Task: estimate the r²SCAN+rVV10 result for a vacuum-separated HfO$_{2}$ (110) slab containing 8 cation planes and constructed from the tetragonal structure (space group P42/nmc) (top and bottom surfaces each with 2 H$_{2}$O added per 26 Å², Miller indices of the 3.6 × 3.6 × 5.2 Å cell) (remark: this method missed its lab check; the bare film is only metastable; it may have no barrier to the lower form; only metastable).
Answer: energy change from the bare film (per H2O taken up, negative if favorable) -1.947 eV

Task: estimate the LDA on r²SCAN+rVV10 geometries result for a freestanding (101)-oriented Hf$_{0.5}$Zr$_{0.5}$O$_{2}$ thin film 8 cation layers thick, cut from the ferroelectric orthorhombic Pca2_1 phase (polar axis: c, ordering: alternate Hf/Zr planes, surface substitution: O → NH, count on each face: 1 per 37 Å² cell) (remark: not checked against measurements; includes the effect of the field from its faces' net charge; the bare film is only metastable; it may have no barrier to the lower form; only metastable).
Answer: energy change from the bare film (per O replaced by NH, taking up NH3 and giving off H2O, negative if favorable) 0.851 eV

Q: What does LDA on r²SCAN+rVV10 geometries give for a free-standing (010) film of 6 cation layers cut from polar orthorhombic (Pca21) ZrO2 (polar axis c, with 2 × (O replaced by NH) on each face per 27 Å² cell) (remark: not checked against measurements; the bare film is only metastable)?
A: The energy change from the bare film (per O replaced by NH, taking up NH3 and giving off H2O, negative if favorable) is 0.774 eV.